DFT (PBEsol) gives orthorhombic Al₆Mn₃Nb₂V (Imm2) a transverse wave speed c_T in a polycrystalline solid of 3.249 km s⁻¹ and a θ_D^el of 456.6 K.
PET-MAD-S 1.6 (machine-learned potential) predicts that monoclinic Ba₂BrN₂ (C2/c) has an incompressibility of 37 GPa.
PET-OMat-S (machine-learned potential) predicts that monoclinic Au₂BaSn₂ (P2₁/m) has an incompressibility of 56 GPa.
r2SCAN meta-GGA predicts that tetragonal Ni₂Sc₃Zn (P4/mmm) has a lowest ω_opt(Γ) (< 0 if imaginary) of 93.68 cm^-1.
r2SCAN meta-GGA gives CsSiH3 (P21/m) an average distance from the Cs site to its 9 nearest neighbors of 3.182 Å.
r2SCAN meta-GGA gives monoclinic AlGaSc₆Si₄ (C2/m) an atomic volume of 18.7 Å³/atom.
r2SCAN meta-GGA gives orthorhombic Se₄SnSr₃ (Cmmm) a transverse wave speed c_T in a polycrystalline solid of 2.435 km s⁻¹ and a θ_D^el of 258.2 K.
HSE06 hybrid DFT gives orthorhombic Au₄BiIn₂Sb (Fmmm) (remark: doubtful: it relaxed to a cell whose proportions differ from the given one's by over 8%) a DOS near E_F (about ±0.2 eV) of 0.327 states/eV per atom.
SevenNet-l3i5 (machine-learned potential) predicts that A15 IrTi₃ (+3.6% biaxial strain in the (001) plane) (remark: without LO-TO splitting) has a highest Γ-point phonon frequency of 380 cm^-1.
MACE-MPA-0 (machine-learned potential) predicts that Sn5Ge2Si3 (Imm2) (-1.6% biaxial strain in the (100) plane) has an atomic volume of 27.5 Å³/atom.
DFT (PBEsol) gives tetragonal Pb₄S₅Zn (I4̄m2) a lowest ω_opt(Γ) (< 0 if imaginary) of -53.58 cm^-1.
DFT (PBEsol) gives orthorhombic Ag₂Rb₂Se₄Ti (C222) (on the lattice of K2Ag2TiSe4) a calculated E_g^dir of 1.436 eV.
DFT (PBEsol) predicts that hexagonal GaGeMg₄Pt₂ (P6̄m2) has an electrical resistivity at 300 K of 9.8 μΩ cm.
optB86b-vdW predicts that PbInN (P4/nmm) has an atomic volume of 20.3 Å³/atom.
HSE06 hybrid DFT gives cubic Cd₄O₃S (P4̄3m) an electron effective mass of 0.13 mₑ.
HSE06 hybrid DFT gives orthorhombic InO₄W (Cmmm) a lowest ω_opt(Γ) (< 0 if imaginary) of 97.63 cm^-1.
DFT (PBEsol) predicts that tetragonal BiCo₂GaNb₂ (I4̄2d) has an atomic volume of 16.6 Å³/atom.
DFT (PBEsol) gives tetragonal Ca₂SeTe (P4/mmm) an atomic volume of 28.3 Å³/atom.
PET-OMAD-S (machine-learned potential) gives orthorhombic MoZn₃ (Pmm2) (remark: without LO-TO splitting) a highest Γ-point phonon frequency of 264 cm^-1.
DFT-LDA predicts that rhombohedral S₂Sb₂Se (R3̄m) (remark: without LO-TO splitting) has a highest Γ-point phonon frequency of 271 cm^-1.
BLYP gives tetragonal Bi₂OPb₄ (I4/mmm) a lowest ω_opt(Γ) (< 0 if imaginary) of -120.4 cm^-1.
r2SCAN meta-GGA predicts that La2Au3Zn (Pmm2) has an atomic volume of 23.9 Å³/atom.
r2SCAN+D3(BJ) gives tetragonal CdMgTe₂ (P4̄m2) (+1.5% biaxial strain in the (001) plane) a strain energy E_s of 1.670 meV per atom and an average in-plane stress (σ_xx + σ_yy)/2 (tensile > 0) of 0.548 GPa.
HSE06 hybrid DFT predicts that tetragonal AsMg₄P₂Rb (P4/mmm) has a calculated bandgap energy of 1.79 eV.
HISS+SOC predicts that MgCdCu (P4/nmm) has a DOS near E_F (about ±0.2 eV) of 0.192 states/eV per atom.
DFT (PBEsol) predicts that orthorhombic HfNi₄Si₄Ta (Cmmm) (at 10 GPa) has an atomic volume of 12.3 Å³/atom.
r2SCAN+SOC predicts that orthorhombic H₂HfSe (Pmn2₁) has an atomic volume of 12.0 Å³/atom.
DFT (PBEsol) predicts that BaCdSe2O6 (R-3) has a formation energy from the elements of -1.48 eV/atom.
PBEsol+U predicts that trigonal Na₂NiO₂ (P3̄m1) (remark: doubtful; without LO-TO splitting) has a highest Γ-point phonon frequency of 415 cm^-1.
rVV10 gives rhombohedral CaSSrTe (R3m) a directionally averaged hole effective mass (harmonic mean) of 0.409 mₑ.
DFT-LDA gives tetragonal Al₂CoLaLi (P4/mmm) an atomic volume of 18.4 Å³/atom.
DFT (PBEsol) predicts that tetragonal Br₆PoRb₂ (I4/m) has an atomic volume of 35.4 Å³/atom.